r²SCAN+rVV10 gives monoclinic As2MgS4 [C2/m, monoclinic] an electron effective mass me* along the b direction of 0.15 m_e, an effective mass of electrons at an angle of 8° to the normal of the ab plane of 1.3 m_e and an electron effective mass in a direction tilted 8 degrees from the a axis of 3.0 m_e.

r²SCAN predicts that Ca2Pt3ZnSi4 [P-4m2] has a C11 of 188 GPa, a C12 of 68.2 GPa, a C13 of 108 GPa, a C33 of 202 GPa, a C44 of 51.4 GPa and a C66 of 27.5 GPa.